DFT results

Crystal & Symmetry & Functional & Maximum local spin moment [μ_B] \\
\hline
K$_{2}$NiCl$_{5}$ & I4mm & r2SCAN50 & 1.540 \\